First-principles data

crystal & symmetry & system & method & remark & total-energy difference E − E(ordered Fm-3m) [meV per atom] \\
\hline
caesium silver bismuth bromide & P4/mmm & P4/mmm order with 67% unlike pairs & RPBE+D3 & doubtful: it includes the strain energy of another functional's geometry & 28.61 \\
Cs$_2$AgYBr$_6$ & P4/mmm & P4/mmm order with 67% unlike pairs & DFT (r2SCAN) & - & 26.31 \\
BaCaTi$_2$O$_6$ & P4/mmm & P4/mmm order with 67% unlike pairs & DFT (PBE) & doubtful: it includes the strain energy of another functional's geometry & -6.846 \\